Computed values

- W₃MoS₄Te₄ (space group P3m1), -2% biaxial strain in the (0001) plane: r2SCAN+D3(BJ) energy relative to the unstrained cell 12.40 meV/atom, mean in-plane stress, positive in tension -4.784 GPa
- VMo₂AlN₄ (space group P3m1): DFT-PBEsol formation energy -0.7 eV/atom